Computed values

Q: What does DFT-PBEsol give for YGaN2 in I-42d, no. 122 (remark: without LO-TO splitting)?
A: The ω_max(Γ) is 635 cm-1.

Q: What does DFT-r2SCAN give for Li2CdGeS3Se in Cm, no. 8?
A: The enthalpy of formation is -0.98 eV per atom.

Task: estimate the DFT-HSE06 result for TaWCoRu5 in Immm, no. 71.
Answer: electronic density of states near the Fermi level (within about 0.4 eV) 0.723 states/eV per atom, G_H 163.5 GPa, Hill-averaged Young's modulus 420.1 GPa, maximum zone-centre vibrational frequency of the computational cell 265.9 cm-1, ΔH_mix relative to Ta2CoRu5 (I4/mmm) and W2CoRu5 (I4/mmm) -3.378 meV/atom and Poisson's ratio (Voigt–Reuss–Hill average) 0.285

Task: estimate the bond-order (force field) result for Cd6Te5Se in Cm, no. 8.
Answer: lowest zone-center optical phonon frequency (negative if imaginary) 40.19 cm-1

Task: estimate the rVV10 result for CaClI in C2/m, no. 12 (at 1.5 GPa).
Answer: atomic volume 31.8 A^3/atom

Task: estimate the PET-MAD-S 1.6+D3(BJ) (machine-learned potential) result for ordered Hg0.75Zn0.25Te in Pm, no. 6 (ε_[100] = -1.2%, uniaxial).
Answer: energy difference ΔE with respect to the unstrained lattice 0.947 meV/atom and uniaxial stress (+ tensile, − compressive) -0.767 GPa

Task: estimate the DFT-HSE06 result for LaGaSe2 in P21 (+3% biaxial strain in the (001) plane).
Answer: d_max from Ga to its first coordination shell 3.453 Å and perpendicular strain ε_⊥ along the (001) normal -1.345 %

Q: What does r²SCAN+SOC give for TiHf2Ga in P4/mmm, no. 123?
A: The atomic volume is 18.5 A^3/atom.

Task: estimate the DFT-PBEsol result for SrCuGa in P4/nmm, no. 129.
Answer: electronic density of states near the Fermi level (within about 0.2 eV) 0.718 states/eV per atom, G_H 19.76 GPa, Hill-averaged Young's modulus 50.87 GPa, stiffness matrix element C11 96.05 GPa, stiffness matrix element C12 7.73 GPa and stiffness matrix element C13 27.45 GPa

Task: estimate the DFT-PBEsol result for MnPt2 in Immm, no. 71 (remark: not the ground state; without LO-TO splitting).
Answer: ω_max(Γ) 226 cm-1

Task: estimate the DFT-r2SCAN result for V3Mn2Fe in P4/mmm, no. 123 (remark: doubtful).
Answer: lowest zone-center optical phonon frequency (negative if imaginary) 132.4 cm-1

Task: estimate the vdW-DF-cx result for AgCu2SbTe4 in I-42m (+0.75% biaxial strain in the (110) plane).
Answer: electronic density of states near the Fermi level (within about 0.2 eV) 0.255 states/eV per atom

Task: estimate the DFT-r2SCAN result for MgCdSSe in Pmm2, no. 25.
Answer: Θ_D (elastic) 238.0 K

Task: estimate the DFT (LDA) result for BaAl2Ga2 in I4/mmm, no. 139.
Answer: enthalpy of formation -0.42 eV per atom

Q: What does optB88-vdW+U+SOC give for antiperovskite Gd3AlC (-2.4% isotropic strain within the (001) plane)?
A: The electronic density of states near the Fermi level (within about 0.2 eV) is 0.509 states/eV per atom, the largest on-site spin moment is 6.864 μB and the magnitude of the largest atomic orbital magnetic moment is 0.006 μB.

Task: estimate the DFT-HSE06 result for RbLiCd3O4 in Cm (+1% uniaxial strain along [010], other dimensions held).
Answer: computed bandgap 2.07 eV

Q: What does DFT (LDA) give for AgCdICl2 in Cm, no. 8 (remark: doubtful: the cell and its end members may not have kept one structure)?
A: The ΔH_mix relative to AgCdCl3 (C2/m) and AgCdI3 (C2/m) is 13.64 meV/atom.

Q: What does SCAN+rVV10 give for Nb2Ru3 in I4/mmm, no. 139?
A: The electronic density of states near the Fermi level (within about 0.4 eV) is 0.634 states/eV per atom.

Q: What does DFT-HSE06 give for Pb2CaSbBr2Cl in P4/mmm, no. 123?
A: The bulk modulus K is 32 GPa.

Task: estimate the DFT-PBEsol result for B4CO4 in I-4, no. 82.
Answer: Θ_D (elastic) 1426 K

Task: estimate the evGW@r²SCAN result for K2HfCl2I4 in C2/m.
Answer: computed min. direct gap 5.023 eV

Task: estimate the PET-OMAD-S (machine-learned potential) result for ZrTiPt2Si2 in P-4m2, no. 115.
Answer: enthalpy of formation -1.01 eV per atom

Q: What does PET-OMat-S (machine-learned potential) give for ordered MgS0.2Se0.8 in R3m, no. 160 (remark: without LO-TO splitting)?
A: The ω_max(Γ) is 363 cm-1.

Q: What does HSE03 give for V6Mo3ZnSn2 in Immm, no. 71 (constrained to the V6Mo3Al2Zn lattice)?
A: The computed bandgap is 0.00 eV.

Q: What does DFT-PBEsol give for MgSiO3 in C2/m, no. 12?
A: The bulk modulus K is 137 GPa.
Experiment gives MgSiO3 (akimotoite) a bulk modulus of 212 GPa (adiabatic).

Task: estimate the MACE-MPA-0 (machine-learned potential) result for CdGe2ZnO4 in Pm, no. 6.
Answer: enthalpy of formation -1.32 eV per atom

Q: What does PBEsol+DMFT give for Zr2Nb in I4/mmm?
A: The computed bandgap is 0.00 eV.

Task: estimate the HSE12 result for MgScAu2 in P63/mmc, no. 194.
Answer: electronic density of states near the Fermi level (within about 0.2 eV) 0.452 states/eV per atom

Task: estimate the DFT-r2SCAN result for Zn4SeTe3 in R3m.
Answer: density 5.542 g/cm3, average nearest-neighbor distance 2.572 Å, unit-cell parameter a 4.250 Å, lattice parameter c 41.56 Å and average Zn-site bond length (4 nearest neighbors) 2.602 Å

Task: estimate the rev-vdW-DF2 result for PbSiC in Cm, no. 8.
Answer: electronic density of states near the Fermi level (within about 0.2 eV) 0.321 states/eV per atom

Q: What does AM05 give for CsLiTeO4 in F-43m, no. 216?
A: The atomic volume is 22.7 A^3/atom.

Q: What does DFT-PBEsol give for YSc2GaN4 in Pm, no. 6?
A: The bulk modulus K is 139 GPa.